crystal  symmetry  case  method  remark  result  measured
ThSi2-type uranium disilicide(100)  -  3.8-Å-thick slab  MACE-MPA-0 (machine-learned potential)  -  surface energy σ 1.52 J m-2  -
CrRu3  Imm2  (100) surface, 8.0 Å film  PET-OMat-S (machine-learned potential)  -  surface energy σ 2.92 J m-2  -
InGeO3(10-10)  P-31m  4.6-Å-thick slab  r2SCAN meta-GGA  -  surface energy σ 1.12 J m-2  -
Zn4YSr3  P4/mmm  neutral vacancy on the Zn sublattice (8-fold site), 32-atom simulation cell  AM05  -  density of electronic states g(E) within roughly 0.4 eV on either side of the Fermi level 0.685 states/eV per atom  -
MoAl5  C2/c  Re substituting for Mo, 1 in 6  r2SCAN meta-GGA  -  length of lattice vector a 8.468 Å; unit-cell edge length b 4.889 Å; c 9.180 Å; ⟨d⟩ from the doped site to its 12 NNs 2.759 Å; lattice volume change on a per-atom basis -0.557 %  -
moganite (silicon(IV) oxide)  -  Br atom occupying an O lattice site (site 1 of 3), sublattice concentration 1/24  DFT (PBEsol)  doubtful: the cell isn't fully relaxed  net μ_spin per cell 1 Bohr magnetons; largest single-site spin moment (m_max) 0.135 Bohr magnetons  -
Sn2SiGe3  Pmm2  N atom occupying a Ge lattice site (next to 2 Ge and 2 Si), sublattice concentration 1/12  r2SCAN meta-GGA  -  length of lattice vector a 3.985 Å; unit-cell edge length b 12.34 Å; c 6.164 Å; ⟨d⟩ from the doped site to its 4 NNs 2.340 Å; lattice volume change on a per-atom basis -3.258 %  -
WNbTa4P6  Imm2  neutral vacancy on the P sublattice (next to 2 Nb, 3 Ta and 1 W), 36-atom simulation cell  HSE06 hybrid DFT  -  density of electronic states g(E) within roughly 0.4 eV on either side of the Fermi level 0.255 states/eV per atom  -
GaTl2LiF6(11-20)  P-3m1  8.8-Å-thick slab  DFT-LDA  -  conduction band minimum below the vacuum level 2.77 eV  -
Zr2Y3N4  P-3m1  Nb atom occupying a Zr lattice site, sublattice concentration 1/8  MS-PBEl  -  density of electronic states g(E) within roughly 0.4 eV on either side of the Fermi level 0.360 states/eV per atom  -
HgCd4S2Se3  Cm  -  r2SCAN meta-GGA  -  directional harmonic mean hole mass ⟨1/mh*⟩⁻¹ 0.227 mₑ; alloy formation enthalpy from the Cm parent compounds Cd5S2Se3 and Hg5S2Se3 3.588 meV/atom  -
Pt2PdCr  P4/mmm  -  r2SCAN meta-GGA  -  magnetic moment per atom 0.73 μB/atom  -
Th2NBiO(100)  I-4m2  8.1-Å-thick slab  mBEEF  doubtful: it includes the strain energy of another functional's geometry  surface energy σ 1.17 J m-2  -
CdCu2SiSe3Te(010)  Cm  4.1-Å-thick slab  rev-vdW-DF2  -  E_vac − E_VBM 5.51 eV  -
SnRh2Cr  I4/mmm  neutral Rh-on-Sn antisite defect, 32-atom simulation cell  TM  doubtful: the average over energy may be far from the value at the Fermi level itself, and can even change the other way  density of electronic states g(E) within roughly 0.4 eV on either side of the Fermi level 0.667 states/eV per atom  -
Rb2GeClBr3  Immm  neutral Br vacancy (6-fold site), 35-atom cell, from the pure elements  SevenNet-l3i5 (machine-learned potential)  -  formation energy 1.81 eV  -
La8As3Se5  R-3m  -  DFT (PBEsol)  -  density of electronic states g(E) within roughly 0.4 eV on either side of the Fermi level 0.476 states/eV per atom  -
MnCs2Cl6  Fm-3m  -  vdW-DF2  -  magnetic moment per atom 0.33 μB/atom  -
Ni4PdTi  F-43m  neutral vacancy on the Ni sublattice, relative to the pure elements, supercell of 24 atoms  HSE06 hybrid DFT  doubtful: it includes the strain energy of another functional's geometry  formation energy -0.72 eV  -
HfZrTa2Se8  Cm  Sb substituting for Se (site 6 of 8), 1 in 16  rVV10  -  density of electronic states g(E) within roughly 0.4 eV on either side of the Fermi level 0.407 states/eV per atom  -
AlGaSc  P-6m2  -  DFT (PBEsol)  -  density of electronic states g(E) within roughly 0.4 eV on either side of the Fermi level 0.367 states/eV per atom  -
InHg2AgTe4  I-42m  Sb atom occupying a Te lattice site, sublattice concentration 1/16  DFT (PBEsol)  -  theoretical energy of the lowest unoccupied state relative to the highest occupied state 0.000 eV  -
Cu3Ni4Co  P2/m  neutral vacancy on the Ni sublattice (next to 8 Cu and 4 Ni), 32-atom simulation cell  EV93  -  density of electronic states g(E) within roughly 0.4 eV on either side of the Fermi level 1.121 states/eV per atom; spin polarisation near the Fermi level -56.08 %; net μ_spin per cell 13.19 Bohr magnetons; largest single-site spin moment (m_max) 1.785 Bohr magnetons  -
hexagonal tungsten monocarbide  -  Cr atom occupying a W lattice site, sublattice concentration 1/18  r2SCAN meta-GGA  -  ΔE_sub 1.01 eV  -
MoTi4HfN6  C2/m  -  HSE06 hybrid DFT  -  density of electronic states g(E) within roughly 0.4 eV on either side of the Fermi level 0.302 states/eV per atom  -
PtSc6Te2  P-62m  -  DFT (PBEsol)  -  lowest zone-center optical phonon frequency (negative if imaginary) 50.02 cm-1  -
Hf4C2AsTe  P-6m2  -  r2SCAN meta-GGA  -  length of lattice vector a 3.473 Å; c 12.75 Å; crystallographic density Dx 11.72 g/cc; average distance from each atom to its closest neighbor 2.456 Å; minimum nearest-neighbour distance 2.325 Å  -
Al6Ge5  R-3c  Sn atom occupying an Al lattice site, sublattice concentration 1/24  DFT (PBEsol)  -  ΔE_sub 0.69 eV  -
Al7In4GeP12  P1  near configuration  r2SCAN meta-GGA  doubtful: the reference from which the result counts may be unsound  pair interaction energy E_int (negative values indicate attraction) -0.317 eV  -
Ag2Pt7  P-31m  -  r2SCAN meta-GGA  -  formation energy per atom 0.00 eV atom⁻¹  -
ZnLi2GeS4  C2  -  DD-RSH-CAM  -  theoretical electronic band gap 4.60 eV  ZnLi2GeS4 (β, monoclinic, Pc): band gap = 3.49 eV
MgBa2F6  I4/mmm  -  HSE06 hybrid DFT  -  length of lattice vector a 4.043 Å; c 16.53 Å; crystallographic density Dx 5.075 g/cc; average distance from each atom to its closest neighbor 2.245 Å; average nearest-neighbor distance around Ba (CN = 12) 2.911 Å  -